Simulation summary

crystal; case; theory; remark; result
Sn on the Al site at the (112)[1-10] symmetric tilt grain boundary in θ-CuAl2; substituting for Al 0.9 Å from the boundary plane, one solute atom per 0.83 nm²; r2SCAN meta-GGA; not checked against measurements; E_seg relative to a substitutional site in bulk CuAl2 (negative if bound) 0.06 eV
Zn substituting for Al at the coincidence interface of Al-terminated θ-CuAl2(001) with two sheets of graphene; one solute atom per 1.08 nm², matched at 3:20 surface cells, rotated by 15°, graphene strained by 3.5% and -0.4%; RPBE+D4; "not checked against measurements; an idealized interface, with no sites tried inside the graphene; its dispersion energy is unsure; its electronic state is unsure"; ΔE_seg for the lowest-energy segregation site, bulk CuAl2 substitutional reference (negative = attractive) -0.31 eV
Zn in place of Cu at the θ-CuAl2(001) (Al-terminated)/TiN(001) coincidence interface; one solute atom per 0.72 nm², matched at 1:4 surface cells, rotated by 0°, TiN strained by 0.3% and 0.3%; RPBE; "not checked against measurements; an idealized interface, with no sites tried inside the TiN"; ΔE_seg for the lowest-energy segregation site, bulk CuAl2 substitutional reference (negative = attractive) 0.17 eV
W substituting for Al at the coincidence interface of Al-terminated θ-CuAl2(001) with Ti(0001); substituting on the most compressed Al site, one solute atom per 1.08 nm², matched at 3:15 surface cells, rotated by 15°, Ti strained by 0.1% and -3.6%; r2SCAN meta-GGA; "not checked against measurements; an idealized interface, with no sites tried inside the Ti; the partner has distorted; the host has moments that may be an artifact; the interface was relaxed in a higher electronic state"; E_seg relative to a substitutional site in bulk CuAl2 (negative if bound) -0.06 eV
Co substituting for Cu at the coincidence interface of Al-terminated θ-CuAl2(001) with O-terminated α-quartz SiO2(0001); substituting on the most compressed Cu site, one solute atom per 1.08 nm², matched at 3:5 surface cells, rotated by 15°, SiO2 strained by 3.5% and -0.4%; r2SCAN meta-GGA; "not checked against measurements; an idealized interface, with no sites tried inside the SiO2; the partner has distorted"; E_seg relative to a substitutional site in bulk CuAl2 (negative if bound) -0.23 eV